Computed values

formula	symmetry	theory	result
SrCa₃V₂O₉	P3̄m1	PBE+U	a 5.504 Å; c-axis lattice parameter 8.072 Å
Hf3S2Se2Te2	C2/m	rev-vdW-DF2	a 14.40 Å; b lattice parameter 3.760 Å; c-axis lattice parameter 9.373 Å; density 7.021 g cm⁻³; average nearest-neighbour interatomic distance 2.648 Å; angle β between the conventional lattice vectors a and c 109.3 °